Calculated properties

r2SCAN-L predicts that rhombohedral CoGePtSi3 [R3m] has a volume of 14.9 Å³/atom. PET-OMAD-S (machine-learned potential) gives NaBiTi2O6 [R3] (-1.2% biaxial strain in the (0001) plane) a volume of 11.4 Å³/atom.